Within r2SCAN+rVV10, a Rh (111) coating on TaN-terminated Ta$_2$N (10−11) (ε-Fe2N type) (remark: this method failed its lab check) is found to have a W$_{sep}$ of 3.80 J/m², a metal–substrate work of adhesion W$_a$ (not exceeding 2σ_metal) of 3.80 J/m² and an equilibrium contact angle of 65 °.